{"formula": "NiAl", "sg": "Pm-3m", "case": "under a constant hydrostatic pressure of 4 GPa, in tension along [100], other stresses relaxed, stress and strain counted from the hydrostatic state", "xc": "r²SCAN", "separation of the neighboring nickel atoms pulled apart most under tensile loading to 27.5% strain [Å]": 3.621, "separation of the neighboring nickel atoms pulled apart most under tensile loading to 30% strain [Å]": 3.692, "separation of the neighboring nickel atoms pulled apart most under tensile loading to 32.5% strain [Å]": 3.763, "separation of the neighboring nickel atoms pulled apart most under tensile loading to 35% strain [Å]": 3.834, "separation of the neighboring nickel atoms pulled apart most under tensile loading to 37.5% strain [Å]": 3.905}
{"formula": "NiSi", "sg": "Pnma", "case": "MnP-type structure, axes b < a < c, in shear on (001) along [010], other stresses relaxed", "xc": "r²SCAN", "length of the most stretched Ni–Ni bond at 10.5% shear strain [Å]": 2.995, "length of the most stretched Ni–Ni bond at 10.9% shear strain [Å]": 3.021, "length of the most stretched Ni–Ni bond at 11.4% shear strain [Å]": 3.051, "length of the most stretched Ni–Ni bond at 12.2% shear strain [Å]": 3.118, "length of the most stretched Ni–Ni bond at 14% shear strain [Å]": 3.190}